the aqueous conversion of [Ga(C2H3O2)3(H2O)3] (octahedral, singlet, ligand bound by 3 carboxyl O) to [Ga(C2H3O2)3(H2O)] (octahedral, singlet, ligand bound by 5 carboxyl O), balanced by liquid water; ligand, in any protonation state: acetate by r2SCAN-D4/SMD//B3LYP-D4 with no outer waters (remark: not checked against measurements) → standard Gibbs energy change at 25 °C 8.6 kJ/mol